*CH₃C(CH)CH₂ → *CH₃C(CH)CH + *H on the Al/Ir-terminated IrAl(110) facet / harmonic transition-state theory on rev-vdW-DF2 (remark: this method missed its lab check on barriers) / log10 k_f(200 °C) in s⁻¹ 10.3 / log10 k_f(300 °C) in s⁻¹ 10.9 / log10 k_f(400 °C) in s⁻¹ 11.4 / common logarithm of the rate constant of the back reaction in s⁻¹ per site, at 300 °C and unit coverages 6.4
O-deficient, Bi-doped monoclinic HfO₂ (P21/c), 12.5% of cation sites holding Bi and 3.12% of O sites empty for charge neutrality, stress-free, one quasi-random Hf28Bi4O62 cell / r²SCAN+rVV10 (remark: not checked against measurements) / smallest pseudocubic lattice constant 5.163 angstrom / intermediate-length cell edge in the pseudocubic setting 5.191 angstrom / longest pseudocubic lattice parameter 5.389 angstrom